DFT results

When antisite antimony on the arsenic sublattice in SbO₅As (P2₁2₁2₁) is calculated with r2SCAN with HSE06 band edges, the zero phonon line (electron capture at charge +1) is 2.95 eV, the relaxation energy (electron capture at charge +1) is 1.13 eV, the mean phonon energy (electron capture at charge +1) is 56 meV, the lower bound on the Huang Rhys factor (electron capture at charge +1) is 20.3, the classical barrier to nonradiative capture (electron capture at charge +1) is 0.73 eV and the emission peak if radiative (electron capture at charge +1) is 1.82 eV.
We ran DD-RSH-CAM on a sulfur-site vacancy in Ge₂SiS₄ (P2₁/c) (4e (0.25, 0.54, 0.41)) (remark: further charges may be stable) and found that its transition level above valence band (+2/0) is 1.23 eV and its transition level below conduction band (+2/0) is 2.16 eV.
When a neutral Si vacancy in Mn3Si (Fm-3m) (Si-rich) is calculated with r2SCAN meta-GGA, the unrelaxed formation energy is 3.29 eV and the change of net moment is -4 μB.
We ran r2SCAN meta-GGA on the GaMoTaTi (101) surface (P4mm) (terminated by half a plane of Mo, with Ta beneath) and found that its work function is 3.89 eV.
We ran r2SCAN with HSE06 band edges on a magnesium-for-copper substitution in 3R delafossite CuYO₂ and found that its zero phonon line (hole capture at charge 0) is 2.56 eV, its relaxation energy (hole capture at charge 0) is 0.63 eV, its mean phonon energy (hole capture at charge 0) is 57 meV, its classical barrier to nonradiative capture (hole capture at charge 0) is 1.49 eV, its emission peak if radiative (hole capture at charge 0) is 1.93 eV and its emission width at 300 K (hole capture at charge 0) is 0.50 eV.
When a tin-site vacancy in kesterite SnZnCuAgSe₄ (under the most favorable growth conditions for the defect) is calculated with r2SCAN+rVV10 with HSE06 band edges (remark: further charges may be stable), the formation energy with Fermi level at valence band top (charge +2) is 2.21 eV, the formation energy with Fermi level at valence band top (charge +1) is 2.39 eV and the formation energy with Fermi level at valence band top (charge 0) is 2.73 eV.
When the Sn₄AuPd₃La₂ (001) surface (P-4m2) (La-terminated, with Sn beneath) is calculated with r2SCAN meta-GGA, the work function is 2.25 eV.
We ran HSE06 hybrid DFT on a silicon-for-arsenic substitution next to a sulfur-for-arsenic substitution in GaAs and found that its net spin moment (charge 0) is 0 μB.
We ran r2SCAN meta-GGA on the SnZnAsP (101) surface (I2₁2₁2₁) (P-terminated, with Zn beneath and, on the other side, Zn-terminated, with As beneath) and found that its mean surface energy is 0.89 J/m² and its mean tensile surface stress averaged over directions is 0.8 N/m.
We ran HSE06 hybrid DFT on the (010) surface of Ca2ScWO6 (P21/c) (ending in O over O and Ca, from the bulk band edges) and found that its ionization energy is 4.06 eV.
As measured, Sn (β (white), I41/amd) has a work function of 4.42 eV (photoelectric). When the (110) surface of beta-Sn (I41/amd) (ending in half a plane of Sn over Sn) is calculated with r2SCAN meta-GGA, the work function is 4.16 eV.
When the (001) surface of SrTi2O5 (C2) (ending in half a plane of Sr over O, from the bulk band edges) is calculated with r2SCAN meta-GGA, the electron affinity is 2.31 eV.